Q: What does HSE06 give for H migration along the Si⁰-Si¹⁺-O path at the Si(001)/SiO2 interface (model A, entry 16: Si-Si bond length 2.34 Å, Si-O-Si bond angle 139°) in the +1 charge state?
A: The formation energy relative to the atom in crystalline Si and a host with the same charge is -1.13 eV, the energy change in the hop is -0.420 eV and the migration barrier is 1.41 eV.